Calculated properties

Calculations on a hexagonal BN(0001)/K$_{3}$As(0001) stack with r2SCAN+rVV10 yield a separation work of 0.199 J/m², a shortest distance across the interface of 3.16 Å and an interface dipole barrier of -0.165 eV.

With r2SCAN+rVV10, we obtain for a Nb$_{3}$Sn(100)/BaAg$_{5}$(11$\bar{2}$1) stack a separation work of 2.27 J/m², a shortest distance across the interface of 2.85 Å and a contact potential difference of 0.881 eV.